DFT results

amorphous SiO2 with 4.1 OH per nm², HfI4 adsorbed on a full inhibitor layer of butylphosphonic acid (bound by BuPO3H2 + OH* → PC4H10O3* + H2O; 3.4 per nm²), less one molecule per cell,, 1.45 nm² cell by optB88-vdW//r2SCAN+rVV10 (remark: not checked against measurements; one patch of a glass that a learned potential made; the slab has a lower form) => molecular adsorption energy (negative if bound) -2.30 eV